Computed values

formula & symmetry & case & theory & result \\
\hline
HfVO$_{4}$ & I4$_{1}$md & +1% uniaxial strain along [100] & DFT (PBEsol) & electronic density of states near the Fermi level (within about 0.4 eV) 0.361 states/eV per atom; near-E$_{F}$ spin polarization 93.93 %; maximum local spin moment 0.994 μB; strain energy E$_{s}$ 1.248 meV per atom; uniaxial tensile stress (negative in compression) 3.930 GPa \\
RuGe & Pnma & - & r2SCAN meta-GGA & lattice parameter a 5.929 Å; length of lattice vector b 3.074 Å; lattice constant c 6.463 Å; mass per unit volume 9.794 g/cc; average nearest-neighbour interatomic distance 2.496 Å \\
ScHfN & P$\bar{6}$m2 & at 7.5 GPa & r2SCAN meta-GGA & electronic density of states near the Fermi level (within about 0.2 eV) 0.335 states/eV per atom \\
Nb5Ir & Cmmm & at 4 GPa & HSE06 hybrid DFT & calculated E$_{gap}$ 0.00 eV \\
V2MoGe2 & P4/mbm & - & r2SCAN+D3(BJ)-ATM & average volume per atom 14.2 Å^3/atom \\
Ti$_{3}$VSi$_{2}$N$_{2}$ & P$\bar{3}$m1 & on the lattice of Ti3VAl2N2 & DFT (PBEsol) & electronic density of states near the Fermi level (within about 0.4 eV) 0.582 states/eV per atom \\
MgZnO2 & I-42d & +1.5% biaxial strain in the (001) plane, other dimensions held & HSE06 hybrid DFT & CBM effective mass 0.31 m_0 \\
C$_{6}$H$_{3}$Cl$_{3}$ & C2/c & - & rVV10 & m$_{h}$* (harmonic average over directions) 1.825 m_0 \\